Calculated properties

When Au1 Ga1 Zr1 (space group P6₃mc) is calculated with r²SCAN, the volume is 18.6 Å³ per atom.